We ran PBEsol+DMFT on the (100) surface of tetragonal LuMn2Ge2 (I4/mmm, tetragonal) (7.7 Å thick film) and found that its long-time d-shell moment in the paramagnet (maximum over sites) is 2.995 μB and its largest instantaneous d-shell magnetic moment is 3.261 μB.

When cubic Fe2Rh6B (Fm-3m, cubic) is calculated with PBEsol+DMFT, the long-time d-shell moment in the paramagnet (maximum over sites) is 2.930 μB and the largest instantaneous d-shell magnetic moment is 3.087 μB.

We ran PBEsol+DMFT on the (010) surface of MgCoAs (Pnma) (9.8 Å film) and found that its long-time d-shell moment in the paramagnet (maximum over sites) is 0.399 μB, its largest instantaneous d-shell magnetic moment is 1.406 μB and its effective mass enhancement is 1.533.

We ran PBEsol+DMFT on tetragonal SrIrNiSb2 (P4/nmm, tetragonal) and found that its long-time d-shell moment in the paramagnet (maximum over sites) is 0.085 μB, its largest instantaneous d-shell magnetic moment is 0.952 μB and its effective mass enhancement is 1.194.

We ran PBEsol+DMFT on Ta substituting for Nb in Nb2Mn3Al (P63/mmc) (1 in 12) and found that its long-time d-shell moment in the paramagnet (maximum over sites) is 0.907 μB and its largest instantaneous d-shell magnetic moment is 2.173 μB.

When rhombohedral LaCuO3 is calculated with PBEsol+DMFT, the long-time d-shell moment in the paramagnet (maximum over sites) is 0.117 μB and the largest instantaneous d-shell magnetic moment is 0.941 μB.

We ran PBEsol+DMFT on cubic ZrIrNiAl (F-43m, cubic) and found that its long-time d-shell moment in the paramagnet (maximum over sites) is 0.140 μB and its largest instantaneous d-shell magnetic moment is 1.018 μB.

When oxygen substituting for nitrogen in tetragonal Mn3N2 (P4/mmm, tetragonal) (sublattice concentration 1/16) is calculated with PBEsol+DMFT, the long-time d-shell moment in the paramagnet (maximum over sites) is 4.417 μB and the largest instantaneous d-shell magnetic moment is 4.487 μB.

We ran PBEsol+DMFT on a neutral Co vacancy in Ti3NbRu3Co (Amm2) (32-atom cell) and found that its long-time d-shell moment in the paramagnet (maximum over sites) is 0.712 μB and its largest instantaneous d-shell magnetic moment is 1.736 μB.

When NaTiAlTaO6 (R3) is calculated with PBEsol+DMFT, the long-time d-shell moment in the paramagnet (maximum over sites) is 0.740 μB and the largest instantaneous d-shell magnetic moment is 1.320 μB.

When selenium substituting for phosphorus in tetragonal CrPd5P (P4/mmm, tetragonal) (sublattice concentration 1/4) is calculated with PBEsol+DMFT, the long-time d-shell moment in the paramagnet (maximum over sites) is 4.263 μB and the largest instantaneous d-shell magnetic moment is 4.364 μB.

We ran PBEsol+DMFT on oxygen substituting for nitrogen in tetragonal LaNiSiN (P4/nmm, tetragonal) (sublattice concentration 1/8) and found that its long-time d-shell moment in the paramagnet (maximum over sites) is 0.073 μB and its largest instantaneous d-shell magnetic moment is 0.988 μB.

We ran PBEsol+DMFT on rhombohedral HfZr3NbN5 (R3m, rhombohedral) and found that its long-time d-shell moment in the paramagnet (maximum over sites) is 0.088 μB and its largest instantaneous d-shell magnetic moment is 1.606 μB.

When monoclinic ordered MnP0.25Sb0.625As0.125 (Cm, monoclinic) is calculated with PBEsol+DMFT, the long-time d-shell moment in the paramagnet (maximum over sites) is 2.358 μB and the largest instantaneous d-shell magnetic moment is 2.825 μB.

When tetragonal MnRhAsO (P4/nmm, tetragonal) is calculated with PBEsol+DMFT, the long-time d-shell moment in the paramagnet (maximum over sites) is 4.662 μB and the largest instantaneous d-shell magnetic moment is 4.697 μB.

When the (11-20) surface of trigonal Mn6CN2 (P-31m, trigonal) (7.1 Å thick film) is calculated with PBEsol+DMFT, the long-time d-shell moment in the paramagnet (maximum over sites) is 3.441 μB and the largest instantaneous d-shell magnetic moment is 3.647 μB.